Simulation summary

* MgZn3Si2O8 [Imm2], neutral O vacancy (next to 1 Si and 3 Zn), 28-atom cell, from the pure elements: HSE06 (remark: doubtful: it includes the strain energy of another functional's geometry) E_form 4.69 eV